Crystal, Space group, Case, Theory, "Width of the defect's emission band at half its height, at 300 K [eV]", Defect's Huang-Rhys factor
Be5Te4Se, I-4, Sb substitutional on Te (SbTe), "the study of a defect (r2SCAN, along one configuration coordinate)", 0.25, 3.1
InAlO3, Pnma, vacant O site (VO), "the study of a defect (r2SCAN+rVV10, along one configuration coordinate)", 0.67, 23.6
RbZn3GaS5, C2/c, P on S's site, "the study of a defect (r2SCAN, along one configuration coordinate)", 0.36, 11.2
Lu3CuSiSe7, P6_3, As substitutional on Se (AsSe), "the study of a defect (r2SCAN, along one configuration coordinate)", 0.36, 19.7
RbAgMgSnO4, P2_1/c, Pd substitutional on Ag (PdAg), "the study of a defect (r2SCAN, along one configuration coordinate)", 0.36, 4.2
LuAgSe2, Pnma, As on Se's site, "the study of a defect (r2SCAN, along one configuration coordinate)", 0.31, 18.1